{"formula": "W4BeB4", "sg": "#63", "xc": "PBEsol", "mean atomic volume [Å3/atom]": 10}
{"formula": "La6AgSb5", "sg": "#12", "case": "compare: mixture", "xc": "RPBE", "GGA-RPBE atomic volume [Å3/atom]": 35.80, "ΔEf (RPBE) [eV/atom]": -1.086}
{"formula": "HfZr2N3 (001) surface", "sg": "#139", "xc": "PBEsol", "surface energy [J/m2]": 1.6}
{"formula": "In7AsP6", "sg": "Cmc21", "xc": "r2SCAN+rVV10", "calculated minimum vertical gap between the valence and conduction bands [eV]": 0.85}